DFT results

r2SCAN predicts that Cs4KLiGa2F12 (R-3m) has a shear modulus of 16.5 GPa, a Young's modulus of 42.9 GPa, a Poisson ratio of 0.30, a density of 4.47 g/cm³, a hydrostatic bulk modulus of 35.9 GPa and a universal anisotropy index of 0.08.
r2SCAN+U+rVV10 predicts that CdMnBr4 (R-3m) has a volume of 27.9 Å³/atom.
r2SCAN predicts that monoclinic Pd2MgBa2 (C2/m) has a formation energy of -0.53 eV/atom.
HSE06 predicts that monoclinic ScTlP2S7 (C2) has a theoretical band gap of 2.91 eV.